Within MACE-MPA-0 (machine-learned potential), cubic calcium iron hydride (space group Fm3̄m) is found to have a vL (polycrystal) of 6.958 km/s, a shear sound speed (polycrystalline) of 4.191 km/s and a Debye temperature derived from elastic moduli of 654.0 K.
L12 Pt3Fe (space group Pm-3m) was studied in MACE-MPA-0 (machine-learned potential) (remark: not the ground state), where its vL (polycrystal) equals 4.623 km/s, its shear sound speed (polycrystalline) equals 2.365 km/s and its Debye temperature derived from elastic moduli equals 320.2 K.